DFT results

formula & symmetry & case & theory & surface energy σ [J/m^2] \\
\hline
CGeMn2 & P63/mmc, #194 & (10-12) face & r2SCAN & 1.43 \\
VCr3Si8 & P4/mmm & (111) surface & r2SCAN & 2.30 \\
GaV12O30 & Pmm2 & (001) surface & r2SCAN & 0.09 \\
AlBeGeLa2Si & P63mc, #186 & (10-14) face & r2SCAN & 1.11 \\
BO4V & C2221, #20 & (110) face & r2SCAN & 0.27 \\
beta-Li3PO4 & Pmn21 & (010) surface & r2SCAN & 0.57 \\
AuCs2I & Fm-3m, #225 & (111) face & r2SCAN & 0.18 \\
O7Tl2W2 & P-1, #2 & (001) face & r2SCAN & 0.19 \\
B6LaMn2 & Immm, #71 & (211) face & r2SCAN & 1.92 \\
CCr2N & P63/mmc, #194 & (10-12) face & r2SCAN & 2.00 \\
FeMn3Te6 & P-31c, #163 & (2-1-12) face & r2SCAN & 0.26 \\
tetragonal sodium thioantimonate & P-421c, #114 & (100) face & r2SCAN & 0.28 \\